Simulation summary

Crystal; Symmetry; Functional; Bulk modulus B0 [GPa]
Y4Se3S2; C2/m; r2SCAN; 60
FeGa8Sn7F40; C2; r2SCAN; 24
Sr4Ti4O11; Amm2; r2SCAN; 163
MnV15Si8O56; R3; r2SCAN; 69